crystal; space group; method; result
PuCa₂NaF₈; #139; DFT-r2SCAN; energy of formation -4.01 eV per atom
Y₅LaSe₆; #12; DFT-r2SCAN; "colour CIELAB (L*) 77; colour CIELAB (a*) 1; colour CIELAB (b*) 43; colour CIELAB (C*) 43"
ThLa₂LiS₅; #36; DFT-r2SCAN; "electrons per atom (filled shells, La 5d) 1.7; electrons per atom (filled shells, La 4f) 0.2; band centre from the Fermi level (filled shells, La 4f) -3.21 eV; electrons per atom (filled shells, Th 6d) 2.5; electrons per atom (filled shells, Th 5f) 0.6; band centre from the Fermi level (filled shells, Th 5f) -3.55 eV"
Pt₂NaSe₃; #186; DFT-r2SCAN; "nearest neighbours (Pt–Se) 2.45 Å; nearest neighbours (Na–Pt) 3.03 Å"
K2MoS4; Pnma; r²SCAN+rVV10 shifted to the HSE06 gap; "refractive index at long wavelengths 2.39; electronic permittivity 5.73; refractive index at 589 nm 2.80; birefringence at long wavelengths 0.071; birefringence at 589 nm 0.218; onset of direct absorption at 1 per μm 2.29 eV"
HfFeCoB2; I-4m2; DFT-r2SCAN; "states at Fermi level with spin-orbit coupling 0.50 per eV per atom; cohesive energy with spin-orbit coupling 6.08 eV/atom"
kutnohorite CaMnC₂O₆; -; r²SCAN+U; bulk modulus 96 GPa
InSn2Bi; P4/mmm; r²SCAN+rVV10; "electrons per atom (filled shells, In 5s) 1.4; band centre from the Fermi level (filled shells, In 5s) -4.57 eV; electrons per atom (filled shells, In 5p) 1.7; band centre from the Fermi level (filled shells, In 5p) -4.18 eV; electrons per atom (filled shells, Sn 5s) 1.7; band centre from the Fermi level (filled shells, Sn 5s) -6.56 eV"
Sr2ScPt7P3; I-4m2; DFT-r2SCAN; volume 17.7 Å³ per atom
TiCu₆GeS₈; #216; DFT-r2SCAN; bulk modulus 86 GPa
Ir₂RhLa₅; #63; DFT-r2SCAN; "states at Fermi level with spin-orbit coupling 0.64 per eV per atom; cohesive energy with spin-orbit coupling 5.29 eV/atom"
BaSrMnTe3; Pnma; DFT-HSE06; "calculated least direct gap 2.11 eV; calculated band gap with spin-orbit coupling 1.97 eV"
ScWN3; P21/m; DFT-r2SCAN; "bulk over shear modulus 2.30; longitudinal sound speed 5.88 km/s; transverse sound speed 3.09 km/s; mean sound speed 3.45 km/s; Debye temperature 428 K; minimum lattice thermal conductivity 1.2 W/(m K)"
YbNaP₂O₇; #14; DFT-r2SCAN; "electrons per atom (filled shells, Yb 5d) 1.1; band centre from the valence band top (filled shells, Yb 5d) -3.63 eV; electrons per atom (filled shells, Yb 4f) 13; band centre from the valence band top (filled shells, Yb 4f) -1.19 eV; electrons per atom (filled shells, P 3p) 1.1; band centre from the valence band top (filled shells, P 3p) -5.26 eV"
ZnCs₄O₃; #14; r²SCAN+rVV10; calculated band gap 2.35 eV
Pd₃RhSr₂Ge₄; #115; DFT-r2SCAN; "absorption of a small sphere in water (400 to 700 nm) 32 μm²/μm³; absorption of a small sphere in water (700 to 1350 nm) 4.6 μm²/μm³"